Computed values

Crystal & Case & Functional & Remark & a$_{iso}$(⁷³Ge) [MHz] & ⁷³Ge anisotropic hf coupling A$_{aniso}$ (A∥ = A$_{iso}$ + 2A_aniso) [MHz] \\
\hline
zinc-blende Si$_{0.5}$Ge$_{0.5}$ & Vac$_{\mathrm{Si}}$–H$_{\mathrm{i}}$ complex, an ordered alloy, charge 0, spin 1/2, about Cs symmetry, nucleus: Ge with 3 Si at 2.40 to 2.50 Å and 1 H at 2.75 Å, 3.71 Å from the atom with the most spin, mean of 2 alike & r²SCAN on HSE06 geometries & rough, as it's sensitive to the k-mesh; the isotropic part lacks core polarization & -23.9 & -1.34 \\
germanium & point defect Vac$_{\mathrm{Ge}}$, at the measured lattice, charge -3, spin 1/2, about C1 symmetry, nucleus: Ge with 4 Ge at 2.46 to 2.53 Å, 2.53 Å from the atom with the most spin & DD-PBE0 on HSE06 geometries & probably depends on the cell's size; sensitive to the k-mesh; rough, as it's sensitive to the k-mesh; the isotropic part lacks core polarization & -18.3 & -2.67 \\